First-principles data

Within transition-state theory on HSE06-D3(BJ)//r2SCAN+rVV10 (no better than guessing on published processes), the initial uptake of AsH3 with no inhibitor on bare Si(100), with buckled dimers (p(2×2)) versus amorphous Si3N4 with 4.3 NH2 and 4.3 NH per nm² (at 10 Pa precursor) (remark: r2SCAN+rVV10 missed its lab check on sticking probabilities; first steps on ideal surfaces, not a film's selectivity; one patch of a glass that a learned potential made; the limits are for a further step that takes 1 s or no time; the slab has a lower form; this approach missed its lab check on selectivity) is found to have a lower bound on log10 of the ratio of the uptake rate on bare Si to that on Si3N4 at 400 °C of 8.0, a lower bound on log10 of the ratio of the uptake rate on bare Si to that on Si3N4 at 500 °C of 6.5, a lower bound on log10 of the ratio of the uptake rate on bare Si to that on Si3N4 at 600 °C of 4.3, a log₁₀ of the bare Si to Si3N4 uptake-rate ratio at 400 °C (upper limit) of 15.1, a log₁₀ of the bare Si to Si3N4 uptake-rate ratio at 500 °C (upper limit) of 14.4 and a log₁₀ of the bare Si to Si3N4 uptake-rate ratio at 600 °C (upper limit) of 14.7.